At the r²SCAN+rVV10 level, monoclinic ClF4Rb5 [C2/m] shows a distance to the next valence band of 0.23 eV.
At the r2SCAN level, CaCu2SnS4 [I-42m] shows a distance to the next valence band of 0.08 eV.
According to r2SCAN, rhombohedral sodium cadmium phosphide NaCd4P3 [R-3m] has a distance to the next valence band of 0.00 eV.
At the r2SCAN level, orthorhombic lithium cobalt platinum sulfide LiCoPtS4 [Imma] shows a distance to the next valence band of 0.00 eV.
At the r²SCAN+rVV10 level, triclinic C12H16N2O3 [P-1] shows a distance to the next valence band of 0.03 eV.
At the r2SCAN level, YAgO2 [P63/mmc] shows a distance to the next valence band of 0.00 eV.
According to r2SCAN, orthorhombic O2Rb2SSn [Cmcm] has a distance to the next valence band of 0.26 eV.
At the r2SCAN level, rhombohedral francium sodium gallium fluoride Fr2NaGa3F12 [R-3m] shows a distance to the next valence band of 0.00 eV.
At the r2SCAN level, monoclinic CsNbO8P2 [P2_1/c] shows a distance to the next valence band of 0.00 eV.
At the r2SCAN level, tetragonal silver cadmium gallium sulfide AgCd2GaS4 [I-42m] shows a distance to the next valence band of 0.15 eV.
According to r²SCAN+rVV10, tetragonal Mg4SSe2Te [P-4m2] has a distance to the next valence band of 0.76 eV.
At the r2SCAN level, rhombohedral thorium hafnium iron hydride ThHfFe2H6 [R-3m] shows a distance to the next valence band of 0.11 eV.
At the r²SCAN+rVV10 level, monoclinic hafnium tetrabromide [P2/c] shows a distance to the next valence band of 0.00 eV.
At the r2SCAN level, double perovskite Ba2O6SbY shows a distance to the next valence band of 0.00 eV.
According to r2SCAN, monoclinic sodium zirconium selenide Na2ZrSe3 [C2/m] has a distance to the next valence band of 0.00 eV.
At the r²SCAN+rVV10 level, trigonal magnesium zirconium chloride MgZrCl6 [P-31c] shows a distance to the next valence band of 0.04 eV.
According to r²SCAN+rVV10, triclinic C15H13FN2O3 [P-1] has a distance to the next valence band of 0.06 eV.
According to r²SCAN+rVV10, cubic AsBrCl6Cs2 [Fm-3m] has a distance to the next valence band of 0.00 eV.
According to r²SCAN+rVV10, rhombohedral HSe2Ta [R3m] has a distance to the next valence band of 0.56 eV.
According to r²SCAN+rVV10, monoclinic lead indium protactinium telluride Pb2In3PaTe6 [C2/m] has a distance to the next valence band of 0.42 eV.
At the r²SCAN+rVV10 level, trigonal radium strontium antimonide RaSr2Sb2 [P-3m1] shows a distance to the next valence band of 0.10 eV.
According to r2SCAN, LaAsS3 [Pna21] has a distance to the next valence band of 0.53 eV.
At the r²SCAN+rVV10 level, orthorhombic Cl2PS4Tl5 [Amm2] shows a distance to the next valence band of 0.33 eV.
At the r2SCAN level, triclinic As2La4O4S5 [P1] shows a distance to the next valence band of 0.68 eV.